compound; space group; case; method; remark; result
nitrided SiO2 on the (0001) and (000-1) faces of 4H-SiC; -; "N atom (bonded to 4 Si at 1.80 to 1.92 Å; 4.2 Å from the defect's centre; 1.0 Å into the amorphous SiO2 from the interface at the Si face (0001) of 4H-SiC) at an O vacancy (charge +2; 3.9 Å into the amorphous SiO2 from the interface at the Si face (0001) of 4H-SiC) in a stack"; HSE06 ΔSCF; "atoms' shifts narrowly missed their lab check; one small model of the interface; not converged with the cell's size"; N 1s CEBE (zero at E_V of 4H-SiC, scale calibrated to one measured line) 398.42 eV
OH-terminated α-cristobalite SiO2(101) with 4.9 OH nm⁻² as single silanols; -; reaction O-H* + ZrBr4 → O-ZrBr3* + HBr (first ligand exchange), calculated in a cell of 1.63 square nanometers; HSE06-D3(BJ)//r2SCAN+rVV10 with a ωB97M-V cluster correction; r2SCAN+rVV10 missed its lab check on barriers; "E(TS) − E(adsorbed reactants) 0.83 eV; energy of the transition state with respect to the infinitely separated reactants -0.50 eV; reverse energy barrier starting from an intermediate 0.69 eV; overall ΔE‡ including the desorption step (greatest rise from any state to any that follows it) 0.83 eV"
interstitial B beneath the TiN(100) surface; -; 1.4 B atoms/nm², lowest-energy site 2.15–4.3 Å below the surface; BEEF-vdW on rescaled rev-vdW-DF2 geometries; the same calculation in rev-vdW-DF2 missed its lab check on pure metals; "E_abs(B) vs. BH3(g) − 3/2 H2(g) (exothermic if < 0) 4.10 eV; ΔE relative to on-surface B 3.24 eV"
clean Cu(111); -; N atom (bonded to 2 C and Si, and to Cu of the surface) of intact adsorbed SiH2(NMe2)2, coverage 1.14 × 10¹⁴ cm⁻²; RPBE ΔSCF on r2SCAN+rVV10 geometries; its lab check passed, but had no case like this; N 1s binding energy (referenced to the Fermi level, calibrated to one measured line) 398.94 eV
HF attack on a SiH(GeH3)2-OH cluster representing SiGe with Si–O bond rupture in aqueous medium; -; extra explicit waters: 3, etchant: 1 M, mechanism: associative; ωB97M-V/SMD//B3LYP-D4; "this method missed its lab check; the change with temperature is unreliable"; "free energy of activation ΔG_act (80 °C, max. rise from reactants or any prior minimum) 68.5 kJ/mol; log10 of the pseudo-first-order Eyring rate constant per bond in s⁻¹ at 80 °C and 1 mol/L etchant 2.7"
atomic Br adsorbed on Al-terminated Al3Ta(110) precovered with 9.3 C per nm²; -; 1.4 nm² cell; rev-vdW-DF2; "this method missed its lab check on clean surfaces; the surface itself rearranges; the layer has a lower arrangement that the search missed; the search may have missed a lower arrangement of the layer; may include a further rebuilding of the surface"; E_ads (negative if bound) -4.25 eV
diamond-cubic Ge; Fd-3m; interstitial Ti, at the measured lattice, charge +2, spin 1, about C3v symmetry, nucleus: Ge with 4 Ge at 2.43 to 2.52 Å and 1 Ti at 2.61 Å, 2.61 Å from the atom with the most spin; HSE06; the isotropic part lacks core polarization; "isotropic component of the germanium-73 hyperfine tensor 1.66 MHz; uniaxial part (A∥ − A_iso)/2 of the Ge-73 hyperfine tensor 0.40 MHz"
corundum (aluminum(III) oxide); -; rhenium substitutional on aluminum, most stable geometry for each charge state; r2SCAN; "the supercell may bias an open shell's anisotropy; not checked against measurements"; "sensitivity of the defect formation energy to biaxial tensile strain in the (001) plane, charge state +1, electron chemical potential at the VBM -131 meV/%; formation energy change per unit tensile strain under [100] uniaxial stress, q = +1, E_F at the valence band maximum -46 meV/%"
cyclo[CCCH2CH2CH(O)CCH2CH]* → cyclo[CCCH2CH2CH(O)CCHCH]* + H* on Ir(100); -; -; harmonic transition-state theory on rev-vdW-DF2; this method missed its lab check on barriers; "log10(k_f/s⁻¹) at 200 °C 8.3; log10(k_f/s⁻¹) at 300 °C 9.2; log10(k_f/s⁻¹) at 400 °C 9.9; log10 of the reverse rate constant in s⁻¹ at 300 °C, per site at unit coverages 6.4"
Ge4SeS3; No. 2; interstitial sodium, alloy with ordered site occupancies; HSE06; "the carriers may be the host's own; a lower state may be missing; a further charge may be stable; this method missed its lab check"; only stable charge state 1 e
initially clean Al(110) surface with Cl at a coverage of 8.9 × 10¹⁴ cm⁻²; -; recoil ejection of AlCl2 from the surface, AlCl2 launched as a whole along the outward normal, its Al having 2 bonds to surface Cl and lying 1.66 Å below the outermost atom, 0.90 nm² surface cell, T = 0 K; RPBE on r2SCAN geometries; the same calculation in r2SCAN missed its lab check on differences between elements' cohesive energies; energy to remove a neutral AlCl2 fragment to infinity without any relaxation 2.75 eV
cubic boron nitride; -; boron vacancy adjacent to a sulfur substitutional on nitrogen, charge +1, spin 1/2, about Cs symmetry, nucleus: N with 3 B at 1.53 to 1.55 Å, with the most spin, mean of 2 alike; HSE06; may be spin-contaminated; spin-up minus spin-down p occupation in the atom's PAW sphere 0.438 electrons
bare Ru(0001); -; "band of the rock of CH3 bonded to N (the highest in wavenumber of 3 such; one mode per cell) at the reacting site after the step SiMe3* → SiMe2* + Me* (earlier: SiMe3(NMe2) dissociates at its bond to NMe2), 1.0 nm² cell"; rev-vdW-DF2; "such values missed their lab check in r2SCAN+rVV10; the product may have lower forms"; vibrational frequency in the harmonic approximation 1169 cm⁻¹
the reaction SiCl4* → SiCl3* + Cl* on Ru/Si-terminated CsCl-type RuSi(110) precovered with 3.1 PF3 per nm²; -; 0.97 nm² cell; r2SCAN+rVV10//rev-vdW-DF2; "the same calculation in rev-vdW-DF2 missed its lab check on clean surfaces' barriers; DFT didn't follow the whole path; the clean surface's value is doubtful"; coverage-induced shift of the transition-state energy from its clean-surface value, both relative to the gas phase 0.27 eV
a-InZnO (In:Zn = 5:1); -; "O atom (bonded to 2 In and 1 Zn; to 3 In and 1 Zn without the defect; 3.43 Å from the defect) at an O vacancy holding one H (charge -1; as H on metal; the missing O was bonded to 4 In; nearest metals In at 2.0 Å, In at 2.2 Å, In at 2.3 Å, In at 2.4 Å and Zn at 3.3 Å)"; r2SCAN; "such values missed their lab check; a learned potential made the glass; it may ionize in a larger cell; metals trap two of the electrons, and in HSE06 such forms are almost never as stable as charge +1"; "¹⁷O quadrupolar coupling constant C_Q 4.27 MHz; asymmetry η_Q of the quadrupole coupling tensor 0.61"
WC (tungsten monocarbide); No. 187; V_C–Ar complex; r2SCAN; "not checked against measurements; the small cell strains the interstitial, raising its energy"; "common logarithm of the vacancy content per matrix atom that puts half of the Ar in Ar–vacancy complexes at 100 °C -106.0; common logarithm of the vacancy content per matrix atom that puts half of the Ar in Ar–vacancy complexes at 400 °C -58.5; common logarithm of the vacancy content per matrix atom that puts half of the Ar in Ar–vacancy complexes at 800 °C -36.4"